DFT results

atomic W adsorbed on W(110) by rev-vdW-DF2 => shortest W-W bond length at the adsorbate/surface interface 2.46 Å